Calculated properties

When Ge2SmZn2 (space group I4/mmm, No. 139) is calculated with r²SCAN, the volume is 19.4 Å³ per atom.